Calculated properties

crystal, space group, system, functional, result
wurtzite AlN, P63mc, "Sb on N's site, charge +1, spin 1/2, about C3v symmetry", DFT-HSE06, total net spin on aluminum atoms 0.19 electrons; total net spin on nitrogen atoms 0.37 electrons; total net spin on antimony atoms 0.45 electrons
α-Al2O3, R-3c, "Rh on Al's site, charge -2, spin 1, about C3 symmetry", r2SCAN on HSE06 geometries, total net spin on aluminum atoms 0.00 electrons; total net spin on oxygen atoms 0.39 electrons; total net spin on rhodium atoms 1.60 electrons